First-principles data

Formula, Symmetry, Case, Theory, Remark, Result
GaAl₇N₈, "Cm, #8", "Pd-for-Ga substitution (Pd_{Ga}), ordered phase of the alloy", r²SCAN with HSE06 band edges, such peaks were too low in GaN, emission peak if radiative (hole capture at charge -1) 2.25 eV
reactant complex of the gas-phase protolysis TaH2Cp2(OH) + H2O → TaHCp2(OH)2 + H2, -, spin singlet, ωB97X-D3(BJ), -, H-H distance (bond that the reaction forms) 3.99 Å; H-H Mayer bond order (bond that the reaction forms) 0.00
[Ce(H₃SiO₄)₂(H₂O)₆]2+ in water, -, "dodecahedral, singlet, ligand bound by 2 O, protonated at O ×6; ligand, in any protonation state: silicate", B3LYP-D4/C-PCM with no outer waters, -, highest harmonic wavenumber 3831 cm-1
zinc-blende AlP, F-43m, Mn on Al's site, HSE06, this method missed its lab check on levels, emission width at 300 K (electron capture at charge 0) 0.27 eV
HfZrO₄, "Pc, #7", "Ge-for-Hf substitution (Ge_{Hf}), net spin moment: 1 μB for charge -1, 0 μB for charge -2", HISS + one-dimensional multiphonon theory with HSE06 coupling, "one charge is never the lowest (negative U); such values missed their lab check badly, and real capture can be far faster", direct multiphonon capture cross-section at 300 K (electron capture at charge -1) 6.5e-19 cm²
β-Si₃N₄(0001) surface terminated with 6.0 NH₂ and 6.0 NH per nm², -, "band of the N-H stretch of hydrogen-bonded NH2 bonded to Si (the lower in wavenumber of 2 such; one mode per cell) at the reacting site after the step N-Hf(NH2)(NMe2)2* + NH3 → N-Hf(NH2)2(NMe2)* + HNMe2 (earlier: Hf(NMe2)4 binds at N-H and loses NMe2 as HNMe2, then NH3 replaces the grafted group's NMe2 with NH2, releasing HNMe2), in-plane cell area of 1.5 nm²", rev-vdW-DF2, the product may have lower forms, mean length of the stretching bonds 1.031 Å
tetragonal P4mm KNbO₃(001) ferroelectric capacitor with Pt(001) electrodes under short-circuit boundary conditions, -, "16 cation planes, NbO₂-terminated bottom and KO-terminated top, fcc Pt electrodes strained to the film, abrupt single-domain model, P up after spontaneous switching from P down, planes numbered from the bottom interface", r²SCAN+rVV10, not checked against measurements, out-of-plane polar cation-anion offset in cation plane 7 0.16 Å; out-of-plane polar cation-anion offset in cation plane 8 0.11 Å; out-of-plane polar cation-anion offset in cation plane 9 0.16 Å; out-of-plane polar cation-anion offset in cation plane 10 0.11 Å; out-of-plane polar cation-anion offset in cation plane 11 0.16 Å; out-of-plane polar cation-anion offset in cation plane 12 0.11 Å
amorphous In2O3, -, "O atom (bonded to 4 In; 3.91 Å from the defect) at an O vacancy holding two H (charge 0; as two H on metals; the missing O was bonded to 3 In; nearest metals In at 2.2 Å, In at 2.3 Å, In at 2.4 Å, In at 3.2 Å and In at 3.2 Å)", LAK on r²SCAN geometries, such values missed their lab check; a learned potential made the glass, quadrupole coupling C_Q of ¹⁷O -1.80 MHz
hexagonal GeO₂, -, "P-Al pair (P_{Ge}–Al_{Ge}), charge +1, spin 1/2, about C1 symmetry, nucleus: Ge with 4 O at 1.72 to 1.83 Å, 1.83 Å from the atom with the most spin", HSE06, "HSE06, which gave the structure, may spread the hole too far", quadrupole coupling eQVzz/h of ⁷³Ge -44.4 MHz; field-gradient asymmetry η 0.29; net spin on the atom (in its Voronoi cell) -0.008 electrons; net s spin on the atom (in its PAW sphere) -0.004 electrons; net p spin on the atom (in its PAW sphere) -0.012 electrons; net d spin on the atom (in its PAW sphere) 0.003 electrons
diamond cubic Si, "Fd3̄m, #227", "Na-Zn pair (Naᵢ–Zn_{Si}), net spin moment: 1 μB for charge 0, 0 μB for charge -1", HISS, such values missed their lab check, "relaxation energy (charge 0, from the geometry of charge -1) 0.21 eV; Huang Rhys factor (charge 0, from the geometry of charge -1) 13; effective phonon energy (charge 0, along the 0/-1 configuration coordinate) 16 meV; relaxation energy (charge -1, from the geometry of charge 0) 0.34 eV; Huang Rhys factor (charge -1, from the geometry of charge 0) 12; effective phonon energy (charge -1, along the 0/-1 configuration coordinate) 27 meV"
"hydroxylated α-Al2O3(0001), with 5.1 terminal OH and 5.1 bridging OH per nm²", -, "Si atom (in SiH3; bonded to 3 H, and to O of the surface) of the adsorbed product of the step O-H* + SiH3(NiPr2) → O-SiH3* + HNiPr2, coverage 0.73 per nm²", r²SCAN ΔSCF on r²SCAN+rVV10 geometries, not checked against measurements; the product may have lower forms, core-level Si 2p3/2 binding-energy shift (relative to Si bonded to 3 H and N in gaseous SiH3(NiPr2)) 0.15 eV; initial-state part of the Si 2p3/2 shift (relative to Si bonded to 3 H and N in gaseous SiH3(NiPr2)) 0.58 eV; final-state (screening) part of the Si 2p3/2 shift (relative to Si bonded to 3 H and N in gaseous SiH3(NiPr2)) -0.43 eV
amorphous In-Zn oxide (In:Zn = 1:3), -, "Zn atom (neighbours O at 1.98, 1.99 and 2.08 Å; H at 1.58 Å; nearest metal Zn at 3.00 Å; 1.58 Å from the defect) at an O vacancy holding one H (charge -1; as H on metal; the missing O was bonded to 2 In and 2 Zn; nearest metals Zn at 2.1 Å, In at 2.2 Å, In at 2.3 Å, Zn at 2.8 Å and Zn at 3.0 Å)", LAK on r²SCAN geometries, "such values missed their lab check; a learned potential made the glass; it may ionize in a larger cell; metals trap two of the electrons, and in HSE06 such forms are almost never as stable as charge +1", quadrupole coupling C_Q of ⁶⁷Zn -24.5 MHz; field-gradient asymmetry η 0.53
"single Br atom on free-standing 1H-MoS₂ (monolayer), two S vacancies, one per face, at the shortest possible distance", -, -, rev-vdW-DF2 on r²SCAN+rVV10 geometries, barely checked against measurements, "binding energy (at its deepest site, against the free atom, positive if bound) 3.06 eV; energy relative to ½ Br2 (at its deepest site) -1.82 eV; energy relative to an adatom on the pristine sheet (at its deepest site) -2.23 eV"
amorphous InGaZnO4 (cooled at 3 K/ps), -, "In atom (bonded to 5 O; 2.83 Å from the defect) at an O vacancy with one H 3.4 Å away (charge -1; as H on metal; the missing O was bonded to 2 Ga and 2 Zn; the metals nearest to the vacant site are Zn at 1.3 Å, Zn at 1.6 Å, Ga at 2.3 Å, In at 2.8 Å and Ga at 3.2 Å)", r2SCAN, "such values missed their lab check, which had only other elements; a learned potential made the glass; it may ionize in a larger cell; metals trap two of the electrons, and in HSE06 such forms are almost never as stable as charge +1; the sign means little, as η is near 1", quadrupole coupling C_Q of ¹¹⁵In -143 MHz; field-gradient asymmetry η 0.99
"bare Ge(100), with buckled dimers (p(2×2))", -, "band of the Hf-N stretch of N bonded to two C, Ge and Hf (mixed with the skeletal bend at N bonded to two C, Ge and Hf; skeletal bend at Ge bonded to three Ge and N; one mode per cell) at the reacting site after the step Hf(NMe2)4 → Hf(NMe2)3* + NMe2*, 1.3 nm² cell", rev-vdW-DF2, the product may have lower forms, mean length of the stretching bonds 2.230 Å
fluorinated (1̄11) facet of m-HfO₂ carrying 18.3 F per square nanometre, -, "ligand transfer F* + PCl3 → Cl* + PFCl2, which hands Cl to a top Hf atom (originally bonded to 5 F and 3 O), surface area of 1.31 nm² per cell", transition-state theory on rev-vdW-DF2//r²SCAN+rVV10, "r2SCAN+rVV10 missed its lab check on barriers; a lower path may exist; the starting site has a lower form; the surface is metastable, as it has a lower form", "log10 of the rate of crossing the barrier in s⁻¹ (from the gas at 1 Torr, per free site, 150 °C) -12.0; log10 of the rate of crossing the barrier in s⁻¹ (from the gas at 1 Torr, per free site, 250 °C) -9.6; log10 of the rate of crossing the barrier in s⁻¹ (from the gas at 1 Torr, per free site, 350 °C) -7.9; log10 of the rate constant of crossing the barrier in s⁻¹ (from the adsorbed state, 150 °C) -3.6; log10 of the rate constant of crossing the barrier in s⁻¹ (from the adsorbed state, 250 °C) -0.6; log10 of the rate constant of crossing the barrier in s⁻¹ (from the adsorbed state, 350 °C) 1.4"
"breaking of the Ge-O bond in a cluster model of SiGe oxide, Ge(OH)₃-OSiH₃, on reaction with HF in the aqueous phase", -, "1 M etchant, 4 more waters treated explicitly, associative channel, distinct from the lowest-lying path found", r²SCAN-D4/SMD//B3LYP-D4, this method missed its lab check, Gibbs energy barrier at 25 °C (largest rise from the reactants or any minimum reached first) 30.4 kJ/mol
bare r-TiO₂(110) (rutile phase), -, "Zn atom (in C2H5Zn; bonded to C, and to 2 O of the surface) of the adsorbed product of the step ZnEt2 → ZnEt* + Et*, coverage = 0.87/nm2", r²SCAN+rVV10, the product may have lower forms, bond length Zn-C 1.93 Å; shortest bond length Zn-O (to the surface) 1.94 Å; longest bond length Zn-O (to the surface) 2.16 Å; height above the adsorbate-free surface's top heavy atom 1.1 Å
diamond(111) with H covering the rest of the surface, -, "reaction PH2* → PH* + H* (decomposition of an adsorbed fragment; the group's H moves to a surface C atom that is two bonds from its site) at two neighbouring top atoms (C-PH2 and bare C), in-plane supercell area of 0.88 nm²", transition-state theory on RPBE//r²SCAN+rVV10, r2SCAN+rVV10 missed its lab check on barriers, log10 of the rate constant of crossing the barrier in s⁻¹ (700 °C) 11.7; log10 of the rate constant of crossing the barrier in s⁻¹ (900 °C) 11.9; log10 of the rate constant of crossing the barrier in s⁻¹ (1100 °C) 12.0
Cu, Fm-3m, "cleavage through a sheet of interstitial F in the (100) plane, 3.92 F per nm² or 1 per 4 primitive cells of the plane, neutral cell, cut between atomic planes 1.79 Å apart", r2SCAN, -, rigid separation energy (at a rigid opening of 0.25 Å) 0.175 J/m²; rigid separation energy (at a rigid opening of 0.45 Å) 0.441 J/m²; rigid separation energy (at a rigid opening of 0.49 Å) 0.497 J/m²; rigid separation energy (at a rigid opening of 0.65 Å) 0.721 J/m²; rigid separation energy (at a rigid opening of 0.9 Å) 1.033 J/m²; rigid separation energy (at a rigid opening of 1.4 Å) 1.479 J/m²
non-crystalline Na₂Si₂O₅, -, "one Ar atom, at one cell's bottleneck, in a ring of 2 Na, 4 Si and 6 O atoms, centred 2.14 Å from the nearest atom of the undisturbed glass, closest contact Ar to O 2.58 Å", transition-state theory on r²SCAN+rVV10, not checked against measurements; a learned potential made the glass; uncertain by an order of magnitude or more; a real film may be far more permeable, "log10 of the permeability in mol/(m s Pa) (that cell's, dilute gas, 25 °C) -42.1; log10 of the permeability in mol/(m s Pa) (that cell's, dilute gas, 200 °C) -31.7; log10 of the permeability in mol/(m s Pa) (that cell's, dilute gas, 400 °C) -26.4"
Cr at the Σ7 (321)[1̄11] STGB of bcc Mo, -, areal solute density 1/0.93 nm⁻², PBEsol, the same calculation in r2SCAN missed its lab check, segregation energy from a substitutional site in bulk Mo (negative if bound) (most stable site) -0.57 eV
amorphous Ga₂O₃ (a-Ga₂O₃), -, "O atom (bonded to 3 Ga; 3.24 Å from the defect) at an O vacancy (charge +2; the missing O was bonded to 3 Ga; nearest metals Ga at 2.4 Å, Ga at 2.5 Å, Ga at 2.7 Å, Ga at 3.1 Å and Ga at 3.7 Å)", r2SCAN, such values missed their lab check; a learned potential made the glass; includes a lasting rearrangement of the glass, quadrupole coupling C_Q of ¹⁷O 6.01 MHz; field-gradient asymmetry η 0.49
dissociation of adsorbed Pt(CH₂CHCH₂) into Pt* and CH₂CHCH₂* on Pt(111), -, -, harmonic transition-state theory on RPBE//rev-vdW-DF2, -, "log10 of the forward rate constant in s⁻¹ (200 °C) 2.0; log10 of the forward rate constant in s⁻¹ (300 °C) 3.8; log10 of the forward rate constant in s⁻¹ (400 °C) 5.1; log10 of the backward rate constant in s⁻¹ (300 °C, per site at unit coverages) 9.2"